First-principles data

formula & system & method & remark & solution energy per Be, taking up wurtzite BeO and giving off monoclinic HfO2 [eV per Be] & absolute difference in vacuum-level step between the doped and undoped films [eV] \\
\hline
substrate-free HfO2 film with a thickness of 6 cation layers, cut parallel to the (100) plane of the polar Pca21 crystal & polar axis c, 1×2 cell, bare, doped with 1 Be for Hf and 1 O vacancy per 51 Å² cell, dopants in the middle layers & r2SCAN+rVV10 & not checked against measurements; the doped film is only metastable; includes a rearrangement of a face & 2.307 & 0.16 \\